compound	space group	case	functional	result
InGaAlP₃	Cm, No. 8	-3% uniaxial deformation along [010]	PBE	distance from P to its farthest first-shell neighbor 2.572 Å; mean transverse normal strain 0.716 %
GaAl3B2P6	Cm	-4.5% biaxial strain in the (100) plane	PBE	distance from P to its farthest first-shell neighbor 2.380 Å; strain component in the direction normal to (100) 2.916 %
Sr₄In₂PN	Amm2, No. 38	-2% uniaxial deformation along [100]	PBE	distance from P to its farthest first-shell neighbor 3.042 Å; mean transverse normal strain 0.692 %
CrMnP2S6	C2	+1% biaxial strain in the (001) plane	rev-vdW-DF2	distance from P to its farthest first-shell neighbor 2.198 Å; strain component in the direction normal to (001) -0.530 %
CoAsP	P2₁, No. 4	-1.2% (001) biaxial strain	PBE	distance from P to its farthest first-shell neighbor 2.407 Å
Nb₄AsP₃	Pmm2, No. 25	+1.5% uniaxial deformation along [010]	PBEsol	distance from P to its farthest first-shell neighbor 2.546 Å; mean transverse normal strain -0.495 %
Al₃NP₂	C222, No. 21	+2% uniaxial deformation along [100]	PBEsol	distance from P to its farthest first-shell neighbor 2.368 Å; mean transverse normal strain -0.652 %
In₂GaAl₂P₅	Cm, No. 8	-2% (010) biaxial strain	PBE	distance from P to its farthest first-shell neighbor 2.544 Å; strain component in the direction normal to (010) 1.334 %
Ru₃Ni₃P₄	Pmm2, No. 25	+1.6% uniaxial deformation along [001]	PBE	distance from P to its farthest first-shell neighbor 2.674 Å; mean transverse normal strain -0.966 %
MoPAs	Cmc2₁, No. 36	+2.4% uniaxial deformation along [100]	r²SCAN	distance from P to its farthest first-shell neighbor 2.503 Å; mean transverse normal strain -0.563 %
GaB₃N₂P₂	Pmm2, No. 25	4 GPa	rVV10	distance from P to its farthest first-shell neighbor 2.043 Å; volumetric strain -9.092 %
GaAl₂BP₄	Pm, No. 6	+1% (001) biaxial strain	PBE	distance from P to its farthest first-shell neighbor 2.446 Å; strain component in the direction normal to (001) -0.813 %
InGaPAs	Pmm2	+1% biaxial strain in the (100) plane	PBE	distance from P to its farthest first-shell neighbor 2.589 Å; strain component in the direction normal to (100) -0.548 %
MgCuP	Pnma, No. 62	+2% (100) biaxial strain	PBEsol	distance from P to its farthest first-shell neighbor 2.774 Å; strain component in the direction normal to (100) -1.090 %
CuGaPCl	I2₁2₁2₁, No. 24	-1% (001) biaxial strain	PBE	distance from P to its farthest first-shell neighbor 2.298 Å; strain component in the direction normal to (001) 0.555 %
SnPSe3	P21/c	-3% uniaxial strain along [100]	PBE	distance from P to its farthest first-shell neighbor 2.256 Å; mean transverse normal strain 0.941 %
InGaP2	Cm	+1.5% uniaxial strain along [100]	PBE	distance from P to its farthest first-shell neighbor 2.576 Å; mean transverse normal strain -0.375 %
Al₃NPSb	Cm, No. 8	+1% uniaxial deformation along [100]	r²SCAN	distance from P to its farthest first-shell neighbor 2.419 Å; mean transverse normal strain -0.301 %
Ga5AlP6	Cm	-2% uniaxial strain along [010]	PBE	distance from P to its farthest first-shell neighbor 2.385 Å; mean transverse normal strain 0.436 %
Zr4Al2SbP	Pm	-1.5% biaxial strain in the (001) plane	PBEsol	distance from P to its farthest first-shell neighbor 2.932 Å; strain component in the direction normal to (001) 1.775 %
Al2AsPO8	P222	-1.6% biaxial strain in the (100) plane	PBE+D3(BJ)	distance from P to its farthest first-shell neighbor 1.571 Å; strain component in the direction normal to (100) 0.106 %
InGaPSb	Pmm2, No. 25	-1% (001) biaxial strain	PBEsol	distance from P to its farthest first-shell neighbor 2.561 Å; strain component in the direction normal to (001) 0.975 %
TaNbP₂	Imm2, No. 44	+3% (001) biaxial strain	PBEsol	distance from P to its farthest first-shell neighbor 2.571 Å; strain component in the direction normal to (001) -2.647 %
ZrPtP₂Cl₂	Pm, No. 6	+1% uniaxial deformation along [100]	PBE+D3(BJ)	distance from P to its farthest first-shell neighbor 2.739 Å; mean transverse normal strain -0.517 %
B₂NP	Cmm2, No. 35	4.5 GPa	PBE+D3(BJ)	distance from P to its farthest first-shell neighbor 1.843 Å; volumetric strain -10.94 %
β-P₄S₅	-	3 GPa	r2SCAN+D3(BJ)	distance from P to its farthest first-shell neighbor 2.272 Å; volumetric strain -12.21 %
Ga₄P₂SbAs	Cm, No. 8	+2.4% (001) biaxial strain	PBEsol	distance from P to its farthest first-shell neighbor 2.462 Å; strain component in the direction normal to (001) -1.716 %
InGa₅PAs₅	Cm, No. 8	+3% (010) biaxial strain	PBE	distance from P to its farthest first-shell neighbor 2.616 Å; strain component in the direction normal to (010) -1.354 %
Ga2Al2N2AsP	P2	+1% biaxial strain in the (001) plane	r²SCAN	distance from P to its farthest first-shell neighbor 2.321 Å; strain component in the direction normal to (001) -0.900 %
Na₂AuP	Cmcm, No. 63	+1% uniaxial deformation along [001]	PBE	distance from P to its farthest first-shell neighbor 2.406 Å; mean transverse normal strain -0.234 %
TiVP2	Imm2	-	PBE	distance from P to its farthest first-shell neighbor 2.492 Å
Pb₂P₂O₇	P2₁/c, No. 14	+3% (001) biaxial strain	PBEsol	distance from P to its farthest first-shell neighbor 1.599 Å; strain component in the direction normal to (001) -0.457 %